Simulation summary

Compound & Symmetry & System & Method & Result \\
\hline
Ni$_2$CoRuSi$_8$ & P4/mmm & neutral Ni vacancy (VNi), 24-atom cell & r2SCAN & density of states N(E) averaged over approximately E$_F$ ± 0.4 eV 0.284 states/eV per atom \\
Nb$_2$TaTi$_3$C$_6$ & P2/m & - & PBEsol & density of states N(E) averaged over approximately E$_F$ ± 0.4 eV 0.295 states/eV per atom; ΔH$_{mix}$ relative to TiTaC$_2$ (P2/m) and TiNbC$_2$ (P2/m) 0.393 meV/atom \\